Calculated properties

Within r2SCAN, the chlorine interstitial in ScAl [Pm3̄m] (P_Cl₂ = 1 bar, solid solution only, compounds not considered) (remark: not checked against measurements) is found to have a log10 of the equilibrium concentration of dissolved Cl in atoms per host atom at 100 °C of -16.5, a log10 of the equilibrium concentration of dissolved Cl in atoms per host atom at 400 °C of -11.2 and a log10 of the equilibrium concentration of dissolved Cl in atoms per host atom at 800 °C of -8.7.

an isolated neutral Cl–Mn atom pair (energies in the center-of-mass system, collision at zero impact parameter, lowest state found) was studied in scalar-relativistic r2SCAN (remark: not checked against measurements), where its closest-approach distance at 1000 eV equals 0.4727 Å and its closest-approach distance at 3000 eV equals 0.3149 Å.

Within r2SCAN, Bi-doped Σ9 (221)[11̄0] symmetric tilt grain boundary of fcc Au (solute coverage of one atom per 0.77 nm²) (remark: only its sign was checked against measurements) is found to have a Rice-Wang strengthening energy per solute atom (positive = strengthening, negative = embrittling), solute in its most stable site on either fracture surface of -1.04 eV and a ΔW_sep per unit area with the solute on its preferred fracture surface, at the most stable site of -0.22 J/m^2.

A surface Ru atom (bonded to 6 Al and 4 Ru, and to C and Al of the adsorbate; 0.2 Å above the adsorbate-free surface's top heavy atom) beside reacted AlMe2Cl (split into C2H6Al (on Ru) and Cl (on Al and Ru)) on bare RuAl(110) surface (coverage 1.00 × 10¹⁴ cm⁻²) was studied in RPBE ΔSCF on r2SCAN+rVV10 geometries (remark: its lab check passed, but had no case like this; its calibration, in a metal, may not carry over; other products may be lower), where its Ru 3d5/2 core-level binding energy (CLBE, Fermi-level reference, aligned to one measured peak) equals 278.93 eV.

Within r2SCAN+rVV10, ZnMe2 adsorbed on fluorinated bixbyite In2O3(111), with 10.1 F per nm² (coverage 0.56 per nm², intact) (remark: not checked against measurements; the gap nearly closes, so it's sensitive to the cell and method; one of several forms of this termination; at best metastable, as a reacted form is lower in r2SCAN+rVV10) is found to have an adsorption energy (negative if bound) of -0.85 eV.

A germanium–nitrogen defect pair (Ge_Ga–Nᵢ) in hexagonal GaN (charge 0, Cs symmetry, local vibrational mode: the highest of 5, mainly a stretch of N-N) was studied in r2SCAN, where its change in harmonic vibrational frequency on ¹⁵N labelling of the ¹⁴N atom of the defect equals -15.5 cm^-1 and its harmonic mode shift Δν on ¹⁵N labelling of one ¹⁴N site 1.43 Å away from the defect N equals -20.7 cm^-1.

the homogeneous gas reaction in which TiF₄ and AlH₃ swap ligands to yield TiHF₃ and AlH₂F was studied in transition-state theory with Eckart tunneling on CCSD(T)//ωB97X-D3(BJ) (remark: not checked against measurements; in ωB97M-V at 300 °C it's limited by collisions, so only an upper bound; overstated, as the saddle lies below the reactants; its basis overbinds saddles with such heavy atoms, so the barrier is probably too low), where its log₁₀ of the rate coefficient in cm³ molecule⁻¹ s⁻¹ at 100 °C in the high-pressure limit equals -9.4, its log₁₀ of the rate coefficient in cm³ molecule⁻¹ s⁻¹ at 200 °C in the high-pressure limit equals -9.3, its log₁₀ of the rate coefficient in cm³ molecule⁻¹ s⁻¹ at 300 °C in the high-pressure limit equals -9.3 and its log₁₀ of the rate coefficient in cm³ molecule⁻¹ s⁻¹ at 400 °C in the high-pressure limit equals -9.3.

O₃-adsorbed hydroxylated bixbyite Y₂O₃ (111) surface, 3.1 bridging OH groups/nm² (non-dissociative adsorption, θ = 0.52 nm⁻²) was studied in r2SCAN+rVV10 (remark: the gap nearly closes, so it's sensitive to the cell and method), where its shortest adsorbate–surface O–Y distance equals 2.45 Å and its largest Δr(O–O) upon adsorption equals 0.133 Å.

the reaction Ru(Me-amd)2(CO)2* + O* → Ru(CH3NC(CH2)NCH3)(Me-amd)(CO)2* + OH* on Ru(10-11) (Me-amd: N,N'-dimethylacetamidinate) was studied in harmonic transition-state theory on RPBE//rev-vdW-DF2 (remark: the barrier may be too low, as DFT didn't follow the whole path), where its log10 of the forward rate constant in s⁻¹ at 200 °C, per site at unit coverages equals 2.5, its log10 of the forward rate constant in s⁻¹ at 300 °C, per site at unit coverages equals 4.3, its log10 of the forward rate constant in s⁻¹ at 400 °C, per site at unit coverages equals 5.5 and its 300 °C reverse rate constant per site at unit coverages, log10(k/s⁻¹) equals 9.2.

Within r2SCAN+rVV10//rev-vdW-DF2, CH₃CHC* → CH₂CHC* + H* on the Si-terminated NiSi₂(111) surface (remark: the same calculation in rev-vdW-DF2 missed its lab check) is found to have a barrier height from the adsorbed reactant to the transition state of 1.13 eV.

An O atom (neighbours Zn at 2.02 Å (which has 4 O), Zn at 2.02 Å (4 O), Zn at 2.06 Å (4 O), In at 2.14 Å (4 O); 2.36 Å from the defect) at an O vacancy (charge +1; the missing O was bonded to 2 In and 2 Zn; nearest metals Zn at 1.9 Å, In at 2.0 Å, In at 2.1 Å, Zn at 2.3 Å and Zn at 3.1 Å) in amorphous indium-zinc oxide (1:1 In:Zn) was studied in LAK on r2SCAN geometries (remark: not checked against measurements; a learned potential made the glass; it may ionize in a larger cell; this form is never the stable one in HSE06), where its contact hyperfine parameter for O-17 equals -54.9 MHz, its oxygen-17 principal hyperfine parameter A of smallest magnitude equals -46.6 MHz, its ¹⁷O hyperfine coupling Ayy (intermediate-magnitude principal value) equals -46.8 MHz and its largest-magnitude principal value of the ¹⁷O hyperfine tensor equals -71.3 MHz.

the reaction cyclo[CH(SiH2)CHCHCHCH]* → cyclo[CH(SiH)CHCHCHCH]* + H* on Si-terminated C49-TiSi2(021) (axes a < c < b) was studied in RPBE//rev-vdW-DF2 (remark: not checked against measurements), where its ΔE_rxn (species adsorbed separately) equals -0.62 eV.

Within LAK on r2SCAN geometries, an O atom (neighbours In at 2.00 Å (which has 5 O), In at 2.03 Å (5 O), In at 2.24 Å (6 O), In at 2.62 Å (6 O); 2.72 Å from the defect) at an O vacancy holding one H (charge +1; as H on metal; the missing O was bonded to 3 In; nearest metals In at 2.0 Å, In at 2.1 Å, In at 2.2 Å, In at 3.7 Å and In at 3.7 Å) in amorphous In-Ga oxide (In:Ga = 3:1) (remark: such values missed their lab check; a learned potential made the glass) is found to have a NQCC C_Q for ¹⁷O of 3.84 MHz and an electric field gradient asymmetry parameter of 0.17.

Within LAK, SrMg₂ Laves phase (DFT-r2SCAN optimised crystal structure) is found to have an average Fermi velocity of 5.41 ×10⁵ m/s.

Within r2SCAN+rVV10, one CH4 molecule in non-crystalline SiO₂ (in the ring of 8 Si and 8 O forming one cell's limiting constriction, whose centre lies 2.02 Å from the nearest atom of the undistorted network, shortest contact 2.14 Å for H···O) (remark: not checked against measurements; a learned potential made the glass) is found to have a bottleneck energy of the easiest permeation path through the glass, relative to the permeant in vacuum of 1.44 eV, a diffusion activation energy ED (maximum along the most favourable pathway through the glass, measured from the most stable site) of 1.78 eV and a permeation-barrier zero-point correction ΔE_ZPE of 0.13 eV.

The reaction O-[C2H6ClSi]* + MoO2Cl2 → O-MoO2Cl* + [C2H6ClSi]Cl at a full inhibitor layer of dichlorodimethylsilane (bound by SiMe2Cl2 + H* → SiC2H6Cl* + HCl; 3.6 per nm²) on amorphous Al₂O₃ film surface with an areal OH density of 7.2/nm² (1.11 nm² periodic slab, gas held at 10 Pa) was studied in transition-state theory on HSE06-D3(BJ)//r2SCAN+rVV10 (remark: not checked against measurements; one patch of a glass that a learned potential made; the slab has a lower form; with estimated vibrations), where its Ea(from adsorbed state, 400 °C) in the Arrhenius rate law equals 2.06 eV, its log10 of the rate constant from the adsorbed state in s⁻¹ at 400 °C equals -3.1, its log10(k_−1/s⁻¹) for the reverse step at 400 °C equals 8.6 and its log10 of the reactive sticking probability at 400 °C equals -16.6.

The reaction Zr* + 4 F* + H(Me2amd)(g) → ZrF3(Me2amd)(g) + HF(g) (Me2amd = N,N'-dimethylacetamidinate) at the added Zr atom (originally bonded to 6 F) on β-ZrF₄(100) with one added ZrF₄ unit (surface area of 1.54 nm² per cell) was studied in RPBE//r2SCAN+rVV10 (remark: r2SCAN+rVV10 missed its lab check on which materials etch), where its overall reaction energy per atom removed equals 0.35 eV.

Within RPBE at r2SCAN's lattice, an aluminum–silicon defect pair (Al_Si–Si_N) in β-Si₃N₄ (charge +4, Cs symmetry, local vibrational mode: the 3rd highest of 3, mostly of atoms other than the defect's Al, in a phonon gap) (remark: its lab check passed, but had no case like this; may lie within the host's longitudinal optical band) is found to have a harmonic vibrational frequency of 775 cm^-1.

An O atom (bonded to 1 In, 2 Ga and 1 Zn; 3.46 Å from the defect) at interstitial H (charge -1; as a hydroxyl; nearest metals Zn at 2.4 Å, Zn at 2.5 Å, Ga at 2.5 Å, Ga at 2.5 Å and In at 2.8 Å) in amorphous InGaZnO₄ (a-InGaZnO₄) was studied in LAK on r2SCAN geometries (remark: such values missed their lab check; a learned potential made the glass; metals trap two of the electrons, and in HSE06 such forms are almost never as stable as charge +1), where its NQCC C_Q for ¹⁷O equals 1.92 MHz.

Within rev-vdW-DF2, CH₃N(CH₃)CH₂CHN(CH₃)CH₃ adsorbed on the Ni(111) surface (remark: this method missed its lab check) is found to have a formation energy referenced to gas-phase CH₄, NH₃ and H₂ of 4.46 eV.

tetragonal (P42/nmc) ZrO2 with Er on 6.25% of the cation sites and compensating vacancies on 1.56% of the O sites (clamped to the polar phase's (111) plane at +2% biaxial strain, in its own lowest orientation, one quasi-random Zr30Er2O63 cell) was studied in r2SCAN+rVV10 (remark: the tetragonal cell is distorted, and is tetragonal only on average), where its ECN of Er equals 7.6, its mean bond distance of Er to its bonded neighbours equals 2.320 Å, its ECN of Zr equals 6.4, its mean bond distance of Zr to its bonded neighbours equals 2.147 Å, its ECN of O equals 3.3 and its mean bond distance of O to its bonded neighbours equals 2.157 Å.

Within LC-ωPBE-D3(BJ)/SMD//B3LYP-D4, the aqueous oxidation of the Si-Si bond of SiH(OSiH3)2-SiH3 (a cluster model of silicon's native oxide) by HO2⁻ (extra explicit H2O: 3, etchant: 1 mol/L, reaction type: multistep oxidation) (remark: this method missed its lab check; no saddle was found, so a constrained structure stands in for it; in ωB97M-V/SMD it lies below a neighboring minimum, so is no barrier from that side) is found to have a Gibbs free energy of the first transition state (Si-O bond formation) relative to the separated reactants at 25 °C of 19.7 kJ mol⁻¹.

an adlayer of RhCp on Si-terminated MnP-type RhSi(011) (axes b < a < c) (in-plane cell area 1.58 nm²) was studied in r2SCAN+rVV10//rev-vdW-DF2 (remark: not checked against measurements; the surface itself rearranges; a forced packing, past saturation), where its mean reaction energy per adsorbate for forming the adlayer from Rh(s), CH₄(g) and H₂(g), at 5.1 nm⁻² equals 6.32 eV.

Ta(NH₂)Cl₂* → Ta(NH)Cl₂* + H* on the N-terminated ε-TaN(101̄1) surface was studied in harmonic transition-state theory on rev-vdW-DF2 (remark: this method missed its lab check on barriers), where its log10 of the forward rate coefficient in s⁻¹ at 200 °C equals 4.9, its log10 of the forward rate coefficient in s⁻¹ at 300 °C equals 6.3, its log10 of the forward rate coefficient in s⁻¹ at 400 °C equals 7.3 and its 300 °C reverse rate constant per site at unit coverages, log10(k/s⁻¹) equals -7.1.

SiI₃* → SiI₂* + I* on the Si-terminated TaSi₂(101̄2) surface was studied in rev-vdW-DF2 (remark: this method missed its lab check), where its barrier height from the adsorbed reactant to the transition state equals 0.07 eV.

Within B2GP-PLYP-D3(BJ)//ωB97X-D3(BJ), the gas-phase EI fragmentation pathway GeH₂(C₂H₄) + e⁻ → GeH(C₂H₄) + H⁺ + 2e⁻ (remark: not checked against measurements) is found to have a thermodynamic energy threshold E_thr at 0 K of 16.40 eV.

Within ωB97M-V//ωB97X-D3(BJ), the gas-phase dissociation GaCl2(OPh) → GaCl2 + OPh (remark: not checked against measurements) is found to have a BDE at 0 K of 2.87 eV.

Within r2SCAN+rVV10, Mg-substituted polar orthorhombic Hf₀.₅Zr₀.₅O₂ with Mg on 3.12% of cation sites and 1.56% of the O sites vacant to compensate it ((001)-oriented film at 0% epitaxial strain, biaxial, one Zr₁₆Hf₁₅MgO₆₃ special quasirandom structure, uniform switching in which polar layers become spacers and vice versa) (remark: not checked against measurements) is found to have a switching barrier Eb of 51.2 meV per formula unit, an end-point energy difference of the switching path (final minus initial) at fixed dopant arrangement of 17.5 meV per formula unit and a ferroelectric polarization Ps along c, half of the total reversal 2P_s of 50.5 μC cm⁻².

The reaction GeH4(g) → GeH3* + H* (dissociative adsorption) at the two atoms of one dimer (bare Si and bare Si) on clean Si(001)-2×1, strained by +3.0% in its plane (2.51 nm² cell) was studied in r2SCAN+rVV10, where its zero-point vibrational contribution to the activation energy out of the adsorbed precursor state equals -0.02 eV, its ZPE(TS) − ZPE(separated reactants) equals 0.00 eV, its zero-point correction to E_ads before reaction equals 0.03 eV and its ΔZPE of reaction (separated reactants → product) equals 0.05 eV.

Within HSE06, Pt on Ti's site in rutile TiO2 [P42/mnm] (with the pure elements as reservoirs) (remark: a hybrid suits this metal reservoir poorly; not checked against measurements) is found to have a formation energy E_f of the defect with charge -2 for a Fermi level at the top of the valence band of 14.18 eV.

Within r2SCAN, gold on a lattice site in Ge-I is found to have a net atomic charge of Au from Bader analysis, defect charge state +1 of -0.58 e, a net atomic charge of Au from Bader analysis, defect charge state 0 of -0.65 e and a net atomic charge of Au from Bader analysis, defect charge state -1 of -0.73 e.

Within r2SCAN+rVV10, Sr adatom on porous free-standing graphene lacking one six-atom ring, with 6 in-plane N atoms taking the place of the rim atoms (relaxed adsorption geometry) is found to have a Bader effective charge of Sr, positive for electron loss of 1.70 e and a shortest strontium–nitrogen distance of 2.81 Å.